First-principles data

- Al₄Ni (space group I4/m), -2.4% (001) biaxial strain: PET-OMat-S (machine-learned potential) volume 14.2 Å³/atom
- CdS (space group P4₂/mnm): PET-OMat-S (machine-learned potential) shear modulus (Hill average) 13.21 GPa, Young's modulus (Hill average) 36.36 GPa, elastic constant C11 57.25 GPa, elastic constant C12 41.00 GPa, elastic constant C13 42.03 GPa, elastic constant C33 87.36 GPa [measured: CdS (P63mc): shear modulus 15 GPa, Young's modulus 42 GPa]
- double perovskite UMgBa₂O₆: HSE06+BSE (remark: doubtful) binding energy of the lowest direct exciton 1.605 eV
- AuNaO₂ (space group C2/m): optPBE-vdW volume 13.9 Å³/atom